Computed values

At the transition-state theory on HSE06//r²SCAN+rVV10 with r²SCAN+rVV10's prefactor level, a single Sn adatom on monolayer WS2 (remark: the same calculation in r2SCAN+rVV10 missed its lab check on barriers) shows a per-path rate constant for hopping in the lowest-barrier direction at 25 °C of 1.1e+06 s⁻¹, a per-path rate constant for hopping in the lowest-barrier direction at 100 °C of 1.9e+07 s⁻¹, a per-path rate constant for hopping in the lowest-barrier direction at 250 °C of 4.6e+08 s⁻¹ and a per-path rate constant for hopping in the lowest-barrier direction at 400 °C of 2.7e+09 s⁻¹. According to optB88-vdW on rev-vdW-DF2 geometries, an ordered monolayer of the thiol C8H18S (R-SH → RS* + H*, R = octyl, H* on a surface anion) on bare monoclinic ZrO2(001) (3.73 molecules per nm², 1 per cell) (remark: this kind of calculation missed its lab check; such changes were mostly too negative; the surface may rebuild to a lower form) has a vacuum level shift ΔE_vac on coating, excluding band bending of -1.06 eV. According to r²SCAN on HSE06 geometries, Cd on In's site in bixbyite In2O3 (Ia-3) (charge +1, spin 1, on the In site with 6 O at a mean 2.19 Å, about C2 symmetry, nucleus: In with 6 O at 2.13 to 2.22 Å, 4.33 Å from the atom with the most spin, mean of 2 alike) (remark: a lower, rearranged state exists; the isotropic part lacks core polarization) has a ¹¹⁵In isotropic hyperfine constant of -29.4 MHz and a ¹¹⁵In dipolar hyperfine coupling T (A∥ = A_iso + 2T) of 0.47 MHz. According to r2SCAN, boron interstitial at the Si-core 90-degree Shockley partial in SiC (F-43m, no. 216) (Burgers vector 1/6⟨112⟩, line along ⟨110⟩, glide plane (111), core structure: glide set, with the double-period reconstruction, one defect per 12.3 Å of line) (remark: this method missed its lab check in Si) has a defect–dislocation binding energy at EF = EV + 0.52 eV, positive for attraction of 2.29 eV and a defect–dislocation binding energy at EF = EV + 1.72 eV, positive for attraction of 3.74 eV. According to RPBE on r²SCAN geometries, vacancy-mediated Bi diffusion in Re (P6_3/mmc, no. 194) (Re-site substitutional–vacancy pair, vacancy also on the Re site) (remark: the same calculation in r2SCAN missed its lab check on differences between solutes) has an activation energy of diffusion with equilibrium vacancies of 4.26 eV and an extrinsic diffusion activation energy (fixed vacancy concentration) of 1.13 eV. At the ωB97M-V//ωB97X-D3(BJ) level, the gas-phase ligand exchange NbI5 + TiCl4 → NbClI4 + TiCl3I shows a ratio of the Eckart tunneling-corrected to the uncorrected rate constant for the highest TS at 100 °C of 1, a ratio of the Eckart tunneling-corrected to the uncorrected rate constant for the highest TS at 200 °C of 1, a ratio of the Eckart tunneling-corrected to the uncorrected rate constant for the highest TS at 300 °C of 1 and a ratio of the Eckart tunneling-corrected to the uncorrected rate constant for the highest TS at 400 °C of 1. At the HSE06-D3(BJ)//r²SCAN+rVV10 level, the reaction Y(dmae)* + Hdmae(g) → Y(dmae)2* + H* (on O) (dmae = 2-dimethylaminoethoxide) at a top Y atom (originally bonded to 5 O) on bare bixbyite Y2O3(111) (1.94 nm² cell) (remark: not checked against measurements; a state may be metastable) shows an energy of reaction for ligand uptake of -2.16 eV. At the RPBE level, the rearranged defect that replaces one Al with Cl in AuAl (P2_1/m, no. 11) (lattice parameter β = 92 deg) (remark: not checked against measurements) shows a formation energy relative to that of Cl on Al's site, at the 2e Al site whose nearest neighbor is Au at 2.61 Å of -0.15 eV and a formation energy relative to that of Cl on Al's site, at the 2e Al site whose nearest neighbor is Au at 2.59 Å of -0.28 eV.